DFT results

- hexagonal La2O3 (P-3m1), Fe on La's site, charge +2, spin 7/2, about Cs symmetry, nucleus: La with 7 O at 2.33 to 2.71 Å, 5.87 Å from the atom with the most spin, mean of 2 alike: HSE06 (remark: hardly checked against measurements for such a metal; the isotropic part lacks core polarization) isotropic ¹³⁹La hyperfine coupling a 1.38 MHz, axial ¹³⁹La hyperfine coupling b (A∥ = a + 2b) 3.67 MHz